Calculated properties

AgCu2Al in P-6m2 was studied in r²SCAN+D3(BJ)-ATM, where its density of states within about 0.2 eV of the Fermi level equals 0.346 states/eV per atom and its mean Fermi velocity equals 9.537 10⁵ m/s.